Compound & Space group & Case & Functional & O vacancy formation energy under O-poor conditions with the Fermi level at mid-gap [eV] \\
\hline
AlTaO₄ & C2/m & O vacancy (V_O) & the study of a defect (r²SCAN, against HSE06's band edges) & 0.52 \\
Bi₇Ta₃O₁₈ & P1 & O vacancy (V_O) & the study of a defect (r²SCAN, against HSE06's band edges) & 0.23 \\
Y2Zr2O7 & Fd-3m & O vacancy & the study of a defect (r²SCAN, against HSE06's band edges) & -2.93 \\
Ba2HfZrO6 & Fm-3m & O vacancy & the study of a defect (r²SCAN, against HSE06's band edges) & -1.54 \\